With rev-vdW-DF2 + harmonic transition-state theory, we obtain for migration of atomic nitrogen out toward the stepped (10-15) face of ruthenium (the most weakly bound atom of an adsorbed layer of 4.9 N atoms/nm² (5 per cell), with the others left on the surface, from its most stable site up to 2.15 Å deep to that on the surface) (remark: not checked against measurements; a lower route may have been missed) a log10 of the rate constant in s⁻¹ (200 °C) of 8.8, a log10 of the rate constant in s⁻¹ (300 °C) of 9.5 and a log10 of the rate constant in s⁻¹ (400 °C) of 10.1.